{"compound": "n = 2 Ruddlesden–Popper Sr3Ti2O7", "system": "Al replacing Ti", "method": "HSE06", "charge-state transition level (+1/−1) referenced to the VBM [eV]": 0.75, "charge-state transition level (+1/−1) under the CBM [eV]": 2.71}